Simulation summary

Formula	System	Method	Remark	Energy change on adsorption of the intact molecule (negative if bound) [eV]
fluorine-terminated TiN(111) with fluorine on every site that the next nitrogen layer would occupy	MoO2Cl2 adsorbed, 0.93 nm² cell	RPBE//r²SCAN+rVV10	not checked against measurements; includes a rearrangement of the surface	1.14
amorphous HfO2 with 6.7 OH per nm²	tetrakis(dimethylamido)hafnium adsorbed on a full inhibitor layer of HCOOH (bound by HCOOH + OH* → CHO2* + H2O; 6.7 per nm²), 1.19 nm² cell	ωB97M-V//r²SCAN+rVV10	not checked against measurements; one patch of a glass that a learned potential made	-1.39